Simulation summary

formula & case & theory & remark & QTAIM atomic charge of O in the ground state [e] & Bader charge difference Δq of O (defective minus pristine crystal) [e] \\
\hline
A-lanthanum(III) oxide & vacancy–Y defect pair (V_O–Y_La), charge -2, on the O site with 6 La at 2.73 Å, atom: O with 1 Y at 2.35 Å and 3 La at 2.36 to 2.50 Å, 2.3 Å from the defect & DFT (r2SCAN) & leaves out electrons in basins with no nucleus & -1.41 & -0.05 \\